Simulation summary

Q: What does LAK ΔSCF on r²SCAN geometries give for a Ti atom (bonded to 5 N at 2.00 to 2.12 Å and 1 O at 2.18 Å; bonded to the added O; 2.1 Å into the electrode from the electrode's outer plane) at O on N's site (4.2 Å into the electrode from the electrode's outer plane) in a stack of metal-insulator-metal stack of monoclinic (010) HfO$_2$ with (001) TiN electrodes and an additional oxygen dose of 3.7 × 10¹⁴ atoms/cm² (remark: atoms' shifts narrowly missed their lab check; one small model of the interface)?
A: The core-level Ti 2p binding-energy shift (relative to the same atom without the defect) is -0.03 eV.